orthorhombic ScTaC in Pmmn
functional: r²SCAN+rVV10
shear modulus: 88 GPa
Young's modulus: 217 GPa

orthorhombic BaNiGe in Pnma
functional: DFT (r2SCAN)
density: 5.90 g/cm³
energy above competing phases: -40 meV/atom
cohesive energy: 4.07 eV/atom
states at Fermi level: 0.65 per eV per atom

TiO2-II in Pbcn
functional: DD-r²SCANH
excess of the least direct gap over the band gap by DD-r2SCANH: 0.04 eV

chalcopyrite MgSiP2 in I-42d
functional: r²SCAN+rVV10
elongation of the equilibrium shape: 1
flatness of the equilibrium shape: 1.05
share of the equilibrium shape on its main form of face: 56 %
mean surface energy of the equilibrium shape: 1.05 J/m²
formation energy of a 5 nm particle: -0.339 eV per atom
sphericity of the equilibrium shape: 0.916